Calculated properties

PbCdSSe (Pmm2), with the lattice vectors of PbZnSSe by PBEsol -> me* 0.42 m_0
WMo₃S₄Te₄ (Pm) by MS2 (remark: doubtful) -> me* 0.62 m_0
ThGeO₄ (I4₁/a) by LDA -> me* 0.56 m_0
ilmenite-type LiTaO3 (R-3) by r²SCAN (remark: doubtful) -> me* 2.89 m_0
SiO₂ (P6₂22), +0.5% strain applied along the [0001] axis by r²SCAN -> me* 0.52 m_0 [experiment: SiO2 (amorphous): electron mass 0.5 m_e (film, tunnelling effective mass, thermally grown thin oxide, Fowler-Nordheim tunnelling)]
InGa₅N₆ (R3), biaxially strained by +1.6% in the (112̄0) plane, cell otherwise fixed by GLLB-SC -> me* 0.13 m_0
Ge₅Si₃ (R3m), +1.5% strain applied along the [0001] axis by LAK -> me* 0.17 m_0
Hf3TiO8 (Pmm2) by BLYP (remark: doubtful) -> me* 3.35 m_0
CsCu₂Cl₃ (Cmcm), (001) biaxial strain, ε = +3% by PBEsol -> me* 0.41 m_0
ScCu₂GaO₄ (P3̄m1), (0001) biaxial strain, ε = -3% by PBEsol+U -> me* 0.43 m_0
Sc₂YAlO₆ (P6̄m2) by SCAN -> me* 0.63 m_0
Sn2Ge3SiN8 (Cm), +1.2% uniaxial strain along [001] by PBEsol -> me* 0.17 m_0